Task: estimate the RPBE//rev-vdW-DF2 result for adsorbed fluorine atoms on the Al-terminated D0₂₃-ZrAl3(110) surface (1.47 nm² cell) (remark: not checked against measurements; the surface itself rearranges; lies above a mixture of thinner and denser layers in rev-vdW-DF2).
Answer: average formation energy per adsorbate with respect to F2 gas, 8.2 adsorbates/nm² -4.08 eV, average formation energy per adsorbate with respect to F2 gas, 10.2 adsorbates/nm² -4.10 eV and average formation energy per adsorbate with respect to F2 gas, 12.2 adsorbates/nm² -4.13 eV

Q: What does RPBE//rev-vdW-DF2 give for NH on Ir(100) (1.19 nm² cell) (remark: lies above a mixture of thinner and denser layers in rev-vdW-DF2)?
A: The adsorbate formation energy averaged over the layer, 11.8 nm⁻², with chemical potentials set by NH3(g) and H2(g) is 0.87 eV.

Task: estimate the rev-vdW-DF2 result for NH2/Ni2Al3(10-11) adlayer system with Al termination (1.21 nm² cell) (remark: not checked against measurements; the surface itself rearranges; at best metastable in rev-vdW-DF2).
Answer: adsorbate formation energy averaged over the layer, 14.9 nm⁻², with chemical potentials set by NH3(g) and H2(g) -0.32 eV

Task: estimate the r2SCAN+rVV10//rev-vdW-DF2 result for CH3CH(CH2)CH3 adsorbed on Al/Ru-terminated RuAl(110) (1.01 nm² cell) (remark: not checked against measurements; a forced packing, past saturation; the slab's lower magnetic state isn't used).
Answer: adsorbate formation energy averaged over the layer, 5.9 nm⁻², with chemical potentials set by CH4(g) and H2(g) 3.02 eV, adsorbate formation energy averaged over the layer, 6.9 nm⁻², with chemical potentials set by CH4(g) and H2(g) 3.95 eV and adsorbate formation energy averaged over the layer, 7.9 nm⁻², with chemical potentials set by CH4(g) and H2(g) 5.04 eV

Task: estimate the rev-vdW-DF2 result for a cyclopentadienyl (Cp) adlayer on Rh(100) (1.16 nm² cell) (remark: not checked against measurements; a forced packing, past saturation).
Answer: adsorbate formation energy averaged over the layer, 4.3 nm⁻², with chemical potentials set by CH4(g) and H2(g) 4.47 eV

Q: What does rev-vdW-DF2 give for O adlayer on θ-CuAl2(101) (Al/Cu termination) (1.41 nm² cell) (remark: not checked against measurements; the surface itself rearranges; the thin slab's top layer has slid)?
A: The average formation energy per adsorbate with respect to O2 gas, 12.8 adsorbates/nm² is -4.31 eV.

Task: estimate the rev-vdW-DF2 result for an adlayer of Cp on Al/Cu-terminated η2-CuAl(001) (axes b < c < a) (1.48 nm² cell) (remark: not checked against measurements).
Answer: adsorbate formation energy averaged over the layer, 4.7 nm⁻², with chemical potentials set by CH4(g) and H2(g) 5.61 eV